First-principles data

Within r2SCAN molecular dynamics, the recoil ejection of F from the surface of fluorinated α-Al2O3(0001), with 5.1 terminal F and 5.1 bridging F per nm² (1.37 nm² slab at 0 K, outermost F with 1 bond to substrate Al, launched at 8.106 eV along the outward normal, single run) is found to have a magnetic moment within the F's atomic spheres (at 6.21 fs) of 0.00 μB, a magnetic moment within the F's atomic spheres (at 13.74 fs) of 0.00 μB, a magnetic moment within the F's atomic spheres (at 21.71 fs) of 0.31 μB, a magnetic moment within the F's atomic spheres (at 34.32 fs) of 0.54 μB, a magnetic moment within the F's atomic spheres (at 50.98 fs) of 0.65 μB and a magnetic moment within the F's atomic spheres (at 68.98 fs) of 0.66 μB.
The recoil ejection of F from the surface of initially bare TiN(100), then modified (added F: 11.2 per nm²) (kick along the outward normal to the F atom, which has 1 F-Ti bond to the surface and is outermost, 0.71 nm² cell at 0 K, one trajectory after a recoil of 6.43 eV) was studied in r2SCAN molecular dynamics, where its magnetic moment within the F's atomic spheres (at 7.01 fs) equals 0.00 μB, its magnetic moment within the F's atomic spheres (at 15.71 fs) equals 0.00 μB, its magnetic moment within the F's atomic spheres (at 25.03 fs) equals 0.00 μB, its magnetic moment within the F's atomic spheres (at 39.22 fs) equals 0.46 μB and its magnetic moment within the F's atomic spheres (at 55.82 fs) equals 0.54 μB.